Computed values

SevenNet-l3i5 (machine-learned potential) predicts that CoPt3Cu3 (space group Imm2) has a G_VRH of 36.88 GPa, an E_Hill of 104.4 GPa, a polycrystalline Poisson's ratio ν (Hill average) of 0.415, a polycrystalline longitudinal sound velocity of 4.163 km/s, a transverse wave speed c_T in a polycrystalline solid of 1.585 km/s and an elastic Debye temperature θ_D of 224.8 K.
r²SCAN+rVV10 predicts that SnS2 (space group I-42d) has a calculated minimum vertical band gap of 2.150 eV. In the lab, SnS2 (CdI2 type, P-3m1) shows a smallest direct gap of 2.88 eV (single crystal, forbidden direct transitions, optical absorption).
PBEsol predicts that a two-dimensional (2D) nanosheet of In3GaS4 (biaxially strained in plane by +1%) (remark: doubtful) has a d_min(Ga–first shell) of 2.360 angstrom.
r²SCAN predicts that Ti2Co2GeSi (space group P-6) has an E_form of -0.66 eV per atom.